Calculated properties

Within PBEsol, hydrogen in an interstitial position in α-Al$_2$O$_3$ (space group R$\bar{3}$c, rhombohedral) (charge +1) is found to have a H–Al distance to the 2nd nearest Al atom of 2.12 Å, a bond-stretching force constant between hydrogen and its 2nd closest aluminum atom of 3.6 eV/Å², a separation between hydrogen and its 3rd closest neighbouring oxygen atom of 2.17 Å, a spring constant for stretching between hydrogen and the 3rd closest oxygen atom of -0.6 eV/Å², a 4th shortest H–O interatomic distance of 2.28 Å and a spring constant along the line from hydrogen to the 4th closest oxygen atom of -0.6 eV/Å².